DFT results

Q: What does r²SCAN+rVV10 give for NpNaRbCl6 (space group P-31c, no. 163)?
A: The volume is 32.6 Å³/atom.

Q: What does r²SCAN+rVV10 give for SnMgCaCl6 (space group P-31c, no. 163)?
A: The volume is 26.1 Å³/atom.

Q: What does r²SCAN give for Rh7Bi (space group Fm-3m)?
A: The volume is 14.8 Å³/atom.

Q: What does r²SCAN give for AgCuMgSc (space group F-43m, no. 216)?
A: The volume is 17.5 Å³/atom.

Task: estimate the r²SCAN result for Rh4ZrHf2Si4 (space group Immm, no. 71).
Answer: volume 15.4 Å³/atom

Task: estimate the r²SCAN result for CuPt6Y (space group P4/mmm, no. 123).
Answer: volume 15.8 Å³/atom

Q: What does r²SCAN give for RhCo2Y6 (space group C2/m, no. 12)?
A: The volume is 23.9 Å³/atom.

Task: estimate the r²SCAN result for VAc2N3 (space group C2/c, no. 15).
Answer: volume 16.7 Å³/atom